Simulation summary

* hydroxylated α-cristobalite SiO2(101) (single silanols, 4.9 OH/nm²), band of the torsion of SeH bonded to Hf (one mode per cell) at the reacting site after the step O-HfCl3* + H2Se → O-HfCl2(SeH)* + HCl (earlier: HfCl4 binds at O-H and loses Cl as HCl), in-plane cell area of 1.6 nm²: rev-vdW-DF2 (remark: not checked against measurements; the product may have lower forms; less sure, as it couples to atoms that were held) I_IR per cell (E ⊥ surface) 0.2 km/mol